{"formula": "Si(001)-(2×1) with all other surface sites capped by H", "case": "reaction PH3(g) → PH2* + H* (dissociative adsorption) at the two atoms of one dimer (bare Si and bare Si), 2.36 nm² cell", "xc": "transition-state theory on rev-vdW-DF2//r2SCAN+rVV10", "remark": "r2SCAN+rVV10 missed its lab check on barriers", "base-10 logarithm of the rate constant (s⁻¹) at 1000 °C, with the adsorbed state as the initial state": 10.5}